Crystal	Symmetry	System	Theory	Lattice constant a [Å]	Lattice constant c [Å]	Mean distance from the doped site to its 4 nearest neighbours [Å]	Change in volume per atom [%]
GaBAs2	P3m1	zinc atom occupying a gallium lattice site, 1 in every 9 substituted	r2SCAN	3.653	6.206	2.352	-0.780